Simulation summary

We ran r²SCAN on the (001) face of Mg₄CuGa (space group C2/c) (7.2-Å-thick slab) and found that its mean nearest-neighbour (NN) spacing is 2.641 angstrom, its film thickness (nucleus to nucleus) is 6.368 angstrom and its minimum distance between any two atoms is 2.463 angstrom. When the (001) face of TiIrGe (space group Pnma) (14.7-Å-thick slab) is calculated with HSE, the N(E) within ~0.2 eV of E_F is 0.443 states/eV per atom. We ran r²SCAN on La2Zr2O7 (space group Fd-3m) and found that its calculated largest energy gap near the Fermi level is 4.526 eV and its calculated energy gap between occupied and unoccupied states is 4.526 eV. When Ta₂RuAl₃ (space group P6₃/mmc) is calculated with r²SCAN+SOC (remark: doubtful: it includes the strain energy of another functional's geometry), the E_form is -0.50 eV/atom. We ran PET-OMAD-S (machine-learned potential) on CuAu3Ag2In4Sn2 (space group Fmm2) and found that its cell volume per atom is 21.8 Å^3/atom. When Y₂Cr₂CSi₂ (space group C2/m) is calculated with r²SCAN, the N(E) within ~0.2 eV of E_F is 0.363 states/eV per atom. We ran GGA-PBEsol on Nb_Mo in Chevrel phase CeMo₆S₈ (1/12 substitution) (remark: doubtful: the moment doesn't fit the electron count, so bands are partly filled on this k-mesh) and found that its cell spin magnetic moment is 0.850 Bohr magnetons and its maximum spin magnetic moment on a single atom is 0.376 Bohr magnetons. We ran GGA-PBEsol on the (10-10) face of FeCoSi (space group P-62m) (10.1-Å-thick slab) and found that its vacuum work function is 4.66 eV.